DFT results

[r2SCAN] RbHgClF2 in P4/mmm: Cl quadrupolar coupling magnitude = 29.6 MHz, highest pure quadrupole resonance frequency of chlorine = 14.8 MHz, principal component of the electric field gradient at the fluorine site = 12.2 ×10²¹ V/m², fluorine electric field gradient (EFG) asymmetry parameter = 0.04
[r2SCAN+U+rVV10] Cs3Rb3MnCl8 in R-3m: Rb quadrupolar coupling magnitude = 14.6 MHz, highest pure quadrupole resonance frequency of rubidium = 7.57 MHz, principal component of the electric field gradient at the manganese site = 0.176 ×10²¹ V/m², manganese electric field gradient (EFG) asymmetry parameter = 0.00, Mn quadrupolar coupling magnitude = 1.40 MHz, highest pure quadrupole resonance frequency of manganese = 0.421 MHz
[r2SCAN+U] rhombohedral CaMoF6 in R-3, No. 148: Mo quadrupolar coupling magnitude = 9.32 MHz, highest pure quadrupole resonance frequency of molybdenum = 2.80 MHz, principal component of the electric field gradient at the fluorine site = 8.56 ×10²¹ V/m², fluorine electric field gradient (EFG) asymmetry parameter = 0.34
[r2SCAN+U] monoclinic Bi2CuTiO6 in P21/c, No. 14: Cu quadrupolar coupling magnitude = 96.0 MHz, highest pure quadrupole resonance frequency of copper = 48.1 MHz, principal component of the electric field gradient at the titanium site = -2.64 ×10²¹ V/m², titanium electric field gradient (EFG) asymmetry parameter = 0.34, Ti quadrupolar coupling magnitude = 15.8 MHz, highest pure quadrupole resonance frequency of titanium = 3.34 MHz